DFT results

trigonal In3Al2BP3Sb3 [P31m, #157] was studied in MS2 (remark: doubtful: it includes the strain energy of another functional's geometry), where its mixing energy relative to InAlPSb and InBPSb in the P3m1 structure equals -17.61 meV per atom.